Calculated properties

Q: What does DFT-r2SCAN give for a chlorine interstitial defect in tungsten semicarbide in P-31m, trigonal (lowest-energy site, Cl coordinated by 8 C and 6 W)?
A: The energy quantum of the softest of the three localised chlorine vibrations with the host held fixed is 31 meV, the energy quantum of the second-highest of the three localised chlorine vibrations with the host held fixed is 31 meV and the ħω_max of the three Cl modes (fixed host) is 38 meV.

Task: estimate the DFT-r2SCAN result for a chlorine interstitial defect in niobium metal in Im-3m, cubic (ground-state configuration, Cl adjacent to 6 Nb).
Answer: energy quantum of the softest of the three localised chlorine vibrations with the host held fixed 38 meV, energy quantum of the second-highest of the three localised chlorine vibrations with the host held fixed 38 meV and ħω_max of the three Cl modes (fixed host) 58 meV

Task: estimate the DFT-r2SCAN result for chlorine hopping between interstitial positions in ditantalum carbide in P-3m1, trigonal (Cl on the C site with that atom kicked out in the ground state, at the highest saddle point for 3D diffusion, where Cl has 6 Ta and 1 C neighbors and host C is off-lattice).
Answer: energy quantum of the softest of the three localised chlorine vibrations with the host held fixed 40 meV, energy quantum of the second-highest of the three localised chlorine vibrations with the host held fixed 48 meV and ħω_max of the three Cl modes (fixed host) 49 meV

Task: estimate the DFT-r2SCAN result for one Cl atom captured by the Si monovacancy in tungsten silicide in I4/mmm, tetragonal (Cl adjacent to 5 W and 5 Si).
Answer: energy quantum of the softest of the three localised chlorine vibrations with the host held fixed 30 meV, energy quantum of the second-highest of the three localised chlorine vibrations with the host held fixed 30 meV and ħω_max of the three Cl modes (fixed host) 36 meV